{"compound": "CaSc2Si2O8", "space_group": "P-3c1, No. 165", "method": "vdW-DF-cx", "theoretical energy band gap [eV]": 4.75}